Calculated properties

YRhTe [F-43m], -2.4% biaxial strain in the (111) plane, other dimensions held by PET-MAD-S 1.6 (machine-learned potential) → energy relative to the unstrained cell 20.73 meV/atom, mean in-plane stress, positive in tension -6.483 GPa
Pd2SrRaO6 [P3m1] by PBEsol0 → volume 14.6 Å³/atom
ZnBeS2 [Pmn21] by r²SCAN → density 3.411 g/cm³, mean distance to the nearest neighbour 2.156 Å, lattice constant a 3.614 Å, lattice constant b 7.279 Å, lattice constant c 5.126 Å, shortest distance from Zn to another atom 2.303 Å
In2SeS [P3m1] by BEEF-vdW → volume 31.1 Å³/atom
Cu3S2 [R32] by r²SCAN → density of states within about 0.4 eV of the Fermi level 0.716 states/eV per atom
Ta3TiSi2 [Fmm2], +1.5% biaxial strain parallel to (001) by HSE (remark: without LO-TO splitting) → top optical phonon 420 cm-1
ScY2MgAs [P4/mmm] by HISS → volume 29.9 Å³/atom
Hf2CrMn2Fe [C2/m] by r²SCAN (remark: doubtful) → mean distance from the Hf site to its 16 nearest neighbours 2.996 Å